Calculated properties

Task: estimate the r²SCAN+rVV10 result for the 121Sb Mössbauer spectrum of BaIrSb2 (R-3m).
Answer: Sb Mössbauer shift δ (w.r.t. InSb) 0.70 mm/s, Sb quadrupole interaction eQV_zz -2.64 mm/s, V_zz at the Sb nucleus 6.03 ×10²¹ V/m² and Sb-site field-gradient asymmetry parameter 0.00

Q: What does r²SCAN+U give for Mn3Fe3(PO4)4 (P21)?
A: The volume magnetization μ_0M is 0.038 T.